First-principles data

Task: estimate the r2SCAN result for Nb2Ni3Si Laves phase.
Answer: nearest-neighbour Ni–Si distance 2.37 Å and nearest-neighbour Nb–Ni distance 2.76 Å

Q: What does r2SCAN give for La8Te (space group P-62m)?
A: The nearest-neighbour La–Te distance is 3.29 Å and the first-neighbor distance r(La–La) is 3.62 Å.